Crystal & Case & Theory & Remark & Interaction energy at a separation of 0.25 Å [eV] & Interaction energy at a separation of 0.3 Å [eV] & Interaction energy at a separation of 0.35 Å [eV] & Interaction energy at a separation of 0.4 Å [eV] & Interaction energy at a separation of 0.45 Å [eV] & Interaction energy at a separation of 0.5 Å [eV] \\
\hline
an isolated pair of neutral Mn and Rb atoms & lowest electronic state found, relative to the separate atoms & scalar-relativistic LDA & not checked against measurements & 9564.4 & 6316.7 & 4253.9 & 2910.1 & 2069.3 & 1519.2 \\